DFT results

| crystal | case | method | remark | outward kinetic energy left to the HfClO2 once it has escaped (estimated after a recoil of 25.31 eV) [eV] | outward kinetic energy left to the HfClO2 once it has escaped (estimated after a recoil of 29.68 eV) [eV] |
|---|---|---|---|---|---|
| reconstructed clean monoclinic HfO2(001) in which each replaced O then gave way to 2 Cl, at 2.8 per nm² | recoil ejection of HfCl from the surface, outward-normal kick to the whole HfCl group incl. shared ligands, 5 Hf-O, 1 Hf-Cl and 1 Cl-Hf bonds to the surface, Hf 3.62 Å below the highest atom, 1.06 nm² cell, 0 K | r2SCAN molecular dynamics | not checked against measurements | 2.58 | 7.19 |